[GGA-PBEsol] tetragonal YFeCd5 intermetallic (P4/mmm) (remark: not the ground state): longitudinal wave velocity of the polycrystalline aggregate = 3.692 km/s, transverse sound velocity vt of the polycrystalline aggregate = 1.927 km/s, Debye temperature from elastic wave velocities = 231.1 K